Computed values

compound; symmetry; system; method; result
SSeW; #8; -2% biaxial strain in the (001) plane; PBE+D3(BJ); "longest center-to-vertex distance in the S coordination polyhedron 2.396 Å; out-of-plane strain normal to (001) 1.087 %"
S2SeZn3; #21; -1.2% uniaxial strain along [010]; PBE; "longest center-to-vertex distance in the S coordination polyhedron 2.406 Å; average transverse strain 0.331 %"
enargite AsCu3S4; -; +0.8% biaxial strain in the (001) plane; r²SCAN; "longest center-to-vertex distance in the S coordination polyhedron 2.317 Å; out-of-plane strain normal to (001) -0.415 %"
β-Ge2Hg3K2S8; -; +1.5% uniaxial strain along [100]; PBEsol; "longest center-to-vertex distance in the S coordination polyhedron 2.437 Å; average transverse strain -0.566 %"
Cd3STe2; #8; +2.4% biaxial strain in the (001) plane; r²SCAN; "longest center-to-vertex distance in the S coordination polyhedron 2.678 Å; out-of-plane strain normal to (001) -2.073 %"
TaMo3S6Se2; Imm2; -2% uniaxial strain along [100]; PBE+D3(BJ); "longest center-to-vertex distance in the S coordination polyhedron 2.449 Å; average transverse strain 0.345 %"